Calculations on dicobalt hexacarbonyl tert-butylacetylene adsorbed on bare amorphous InGaZnO4 (coverage 0.86 per nm², intact) with r²SCAN+rVV10 (remark: one small patch, and a learned potential made the glass) yield a q_ads (Bader, net) of 0.01 e and a vacuum level shift ΔE_vac due to adsorption of -0.53 eV.
With r²SCAN + spin-orbit coupling, we obtain for ZrPtGa in P-62m, hexagonal (r2SCAN structure) a ⟨vF⟩ of 5.69 ×10⁵ m/s.
With r2SCAN, we obtain for a Ru-on-Ti substitution (Ru(Ti)) in Ti2N in P42/mnm, tetragonal (remark: not checked against measurements) a defect formation energy of dissolved Ru, chemical potentials fixed by bulk Ru and bulk Ti of 1.98 eV.
With r2SCAN, we obtain for Hf on Ni's site in MnP-type NiSi in Pnma (remark: not checked against measurements) a minimum principal component of the elastic dipole tensor (positive = expansive) of 16.0 eV, a P2, elastic dipole tensor eigenvalue with P1 ≤ P2 ≤ P3 (positive for expansion) of 16.9 eV and a highest principal component of the elastic dipole tensor, P_max (positive for expansion of the host) of 18.6 eV.